Computed values

When an interstitial H2 molecule in amorphous InGaZnO4 (cooled at 270 K/ps) (mean over sites beside voids) is calculated with HSE06 + transition-state theory with r2SCAN prefactors (remark: a learned potential made the glass; not checked against measurements), the log10 rate constant (s⁻¹) for the lowest-barrier conversion of H₂ into one metal-bound H and a hydroxyl, q = 0, T = 100 °C is 6.4, the log10 rate constant (s⁻¹) for the lowest-barrier conversion of H₂ into one metal-bound H and a hydroxyl, q = 0, T = 250 °C is 7.9 and the log10 rate constant (s⁻¹) for the lowest-barrier conversion of H₂ into one metal-bound H and a hydroxyl, q = 0, T = 400 °C is 8.7.
We ran DD-PBE0 + transition-state theory with r2SCAN prefactors on oxygen vacancy (V_O) in amorphous indium gallium zinc oxide with In:Ga:Zn = 1:2:1 (averaged over sites) (remark: a learned potential made the glass; not checked against measurements; in r2SCAN it would probably ionise first at most sites; a larger cell would probably lower r2SCAN's barrier at some sites) and found that its log10 rate constant (s⁻¹) at 100 °C for the lowest-barrier vacancy migration step, q = 0 is -11.2, its log10 rate constant (s⁻¹) at 250 °C for the lowest-barrier vacancy migration step, q = 0 is -4.0 and its log10 rate constant (s⁻¹) at 400 °C for the lowest-barrier vacancy migration step, q = 0 is 0.0.
When interstitial hydrogen in amorphous indium gallium zinc oxide (In:Ga:Zn = 1:1:4) (averaged over sites) is calculated with HSE06 + transition-state theory with r2SCAN prefactors (remark: a learned potential made the glass; not checked against measurements; only 11 of 24 sites gave a value; in r2SCAN it would probably ionise first at some sites; a larger cell would probably lower r2SCAN's barrier at most sites), the log10 rate constant (s⁻¹) at 100 °C for transfer of H from metal to oxygen forming OH, lowest-barrier path, charge state -1 is -1.4, the log10 rate constant (s⁻¹) at 250 °C for transfer of H from metal to oxygen forming OH, lowest-barrier path, charge state -1 is 2.8 and the log10 rate constant (s⁻¹) at 400 °C for transfer of H from metal to oxygen forming OH, lowest-barrier path, charge state -1 is 5.2.
When interstitial H₂ in amorphous In-Ga-O (In:Ga = 2:1) (mean across sites adjacent to voids) is calculated with DD-PBE0 + transition-state theory with r2SCAN prefactors (remark: a learned potential made the glass; not checked against measurements), the log10 rate constant (s⁻¹) for the lowest-barrier conversion of H₂ into one metal-bound H and a hydroxyl, q = 0, T = 100 °C is 3.7, the log10 rate constant (s⁻¹) for the lowest-barrier conversion of H₂ into one metal-bound H and a hydroxyl, q = 0, T = 250 °C is 6.2 and the log10 rate constant (s⁻¹) for the lowest-barrier conversion of H₂ into one metal-bound H and a hydroxyl, q = 0, T = 400 °C is 7.5.
When a V_O filled by two H in amorphous In-Ga-Zn-O, In:Ga:Zn = 3:1:2 (averaged over sites) is calculated with HSE06 + transition-state theory with r2SCAN prefactors (remark: a learned potential made the glass; not checked against measurements; in r2SCAN it would probably ionise first at some sites; a larger cell would probably lower r2SCAN's barrier at some sites), the log10 of the lowest-barrier hop rate per second, two H on metals → one H on metal + hydroxyl, charge 0, 100 °C is -1.5, the log10 of the lowest-barrier hop rate per second, two H on metals → one H on metal + hydroxyl, charge 0, 250 °C is 2.6 and the log10 of the lowest-barrier hop rate per second, two H on metals → one H on metal + hydroxyl, charge 0, 400 °C is 4.9.
When an O vacancy holding two H in amorphous In-Ga oxide (In:Ga = 1:1) (averaged over sites) is calculated with HISS + transition-state theory with r2SCAN prefactors (remark: a learned potential made the glass; not checked against measurements), the log10 of the hop rate (s⁻¹) for the lowest-barrier H jump between metal atoms, charge state 0, 100 °C is -5.3, the log10 of the hop rate (s⁻¹) for the lowest-barrier H jump between metal atoms, charge state 0, 250 °C is 0.0 and the log10 of the hop rate (s⁻¹) for the lowest-barrier H jump between metal atoms, charge state 0, 400 °C is 2.9.
We ran DD-PBE0 + transition-state theory with r2SCAN prefactors on interstitial hydrogen in amorphous indium gallium zinc oxide (In:Ga:Zn = 2:1:1) (averaged over sites) (remark: a learned potential made the glass; not checked against measurements) and found that its log10 of the intersite proton jump rate in Hz at 100 °C, lowest-barrier hop between O sites, charge state +1 is 4.3, its log10 of the intersite proton jump rate in Hz at 250 °C, lowest-barrier hop between O sites, charge state +1 is 6.7 and its log10 of the intersite proton jump rate in Hz at 400 °C, lowest-barrier hop between O sites, charge state +1 is 8.1.
When an interstitial H2 molecule in amorphous In-Ga-Zn oxide (In:Ga:Zn = 4:1:1) (mean over sites beside voids) is calculated with HISS + transition-state theory with r2SCAN prefactors (remark: a learned potential made the glass; not checked against measurements), the log10 rate constant (s⁻¹) for the lowest-barrier conversion of H₂ into one metal-bound H and a hydroxyl, q = 0, T = 100 °C is 5.1, the log10 rate constant (s⁻¹) for the lowest-barrier conversion of H₂ into one metal-bound H and a hydroxyl, q = 0, T = 250 °C is 7.1 and the log10 rate constant (s⁻¹) for the lowest-barrier conversion of H₂ into one metal-bound H and a hydroxyl, q = 0, T = 400 °C is 8.2.
We ran HSE06 + transition-state theory with r2SCAN prefactors on a V_O filled by two H in amorphous In-Ga-Zn-O, In:Ga:Zn = 2:1:2 (averaged over sites) (remark: a learned potential made the glass; not checked against measurements; a larger cell would probably lower r2SCAN's barrier at some sites) and found that its log10 of the rate per second for two metal-bound H converting to H₂, lowest-barrier path, charge 0, at 100 °C is -7.2, its log10 of the rate per second for two metal-bound H converting to H₂, lowest-barrier path, charge 0, at 250 °C is -1.3 and its log10 of the rate per second for two metal-bound H converting to H₂, lowest-barrier path, charge 0, at 400 °C is 2.0.
When an interstitial H2 molecule in amorphous In-Ga-Zn oxide (In:Ga:Zn = 3:1:1) (mean over sites beside voids) is calculated with DD-PBE0 + transition-state theory with r2SCAN prefactors (remark: a learned potential made the glass; not checked against measurements), the log10 rate of the lowest-barrier H₂ diffusion hop, in s⁻¹, charge state 0, T = 100 °C is -2.7, the log10 rate of the lowest-barrier H₂ diffusion hop, in s⁻¹, charge state 0, T = 250 °C is 1.5 and the log10 rate of the lowest-barrier H₂ diffusion hop, in s⁻¹, charge state 0, T = 400 °C is 3.9.
When an O vacancy holding two H in amorphous Ga-Zn oxide (Ga:Zn = 5:1) (mean over sites) is calculated with DD-PBE0 + transition-state theory with r2SCAN prefactors (remark: a learned potential made the glass; not checked against measurements), the log10 of the rate per second for two metal-bound H converting to H₂, lowest-barrier path, charge 0, at 100 °C is -7.0, the log10 of the rate per second for two metal-bound H converting to H₂, lowest-barrier path, charge 0, at 250 °C is -1.3 and the log10 of the rate per second for two metal-bound H converting to H₂, lowest-barrier path, charge 0, at 400 °C is 1.9.
We ran DD-PBE0 + transition-state theory with r2SCAN prefactors on an O vacancy holding two H in amorphous In-Zn oxide (In:Zn = 1:3) (averaged over sites) (remark: a learned potential made the glass; not checked against measurements) and found that its log10 of the hop rate (s⁻¹) for the lowest-barrier H jump between metal atoms, charge state 0, 100 °C is 4.3, its log10 of the hop rate (s⁻¹) for the lowest-barrier H jump between metal atoms, charge state 0, 250 °C is 6.9 and its log10 of the hop rate (s⁻¹) for the lowest-barrier H jump between metal atoms, charge state 0, 400 °C is 8.3.
When a V_O filled by two H in amorphous In-Ga-Zn-O, In:Ga:Zn = 2:1:3 (averaged over sites) is calculated with HSE06 + transition-state theory with r2SCAN prefactors (remark: a learned potential made the glass; not checked against measurements), the log10 of the hop rate (s⁻¹) for the lowest-barrier H jump between metal atoms, charge state 0, 100 °C is 2.2, the log10 of the hop rate (s⁻¹) for the lowest-barrier H jump between metal atoms, charge state 0, 250 °C is 5.3 and the log10 of the hop rate (s⁻¹) for the lowest-barrier H jump between metal atoms, charge state 0, 400 °C is 7.0.
When interstitial H₂ in amorphous Ga-Zn-O (Ga:Zn = 2:1) (mean across sites adjacent to voids) is calculated with HISS + transition-state theory with r2SCAN prefactors (remark: a learned potential made the glass; not checked against measurements), the log10 rate constant (s⁻¹) for the lowest-barrier conversion of H₂ into one metal-bound H and a hydroxyl, q = 0, T = 100 °C is 0.1, the log10 rate constant (s⁻¹) for the lowest-barrier conversion of H₂ into one metal-bound H and a hydroxyl, q = 0, T = 250 °C is 3.4 and the log10 rate constant (s⁻¹) for the lowest-barrier conversion of H₂ into one metal-bound H and a hydroxyl, q = 0, T = 400 °C is 5.2.
When interstitial H₂ in amorphous Ga-Zn-O (Ga:Zn = 1:5) (mean across sites adjacent to voids) is calculated with HSE06 (relaxed in HSE06) + transition-state theory with r2SCAN prefactors (remark: a learned potential made the glass; not checked against measurements), the log10 rate of the lowest-barrier H₂ diffusion hop, in s⁻¹, charge state 0, T = 100 °C is 1.1, the log10 rate of the lowest-barrier H₂ diffusion hop, in s⁻¹, charge state 0, T = 250 °C is 4.3 and the log10 rate of the lowest-barrier H₂ diffusion hop, in s⁻¹, charge state 0, T = 400 °C is 6.1.
We ran DD-PBE0 + transition-state theory with r2SCAN prefactors on H_i defect in amorphous Ga-Zn oxide, cation ratio Ga:Zn = 1:1 (averaged over sites) (remark: a learned potential made the glass; not checked against measurements; in r2SCAN it would probably ionise first at some sites; a larger cell would probably lower r2SCAN's barrier at some sites) and found that its log10 rate constant (s⁻¹) at 100 °C for transfer of H from metal to oxygen forming OH, lowest-barrier path, charge state -1 is -5.4, its log10 rate constant (s⁻¹) at 250 °C for transfer of H from metal to oxygen forming OH, lowest-barrier path, charge state -1 is 0.0 and its log10 rate constant (s⁻¹) at 400 °C for transfer of H from metal to oxygen forming OH, lowest-barrier path, charge state -1 is 3.1.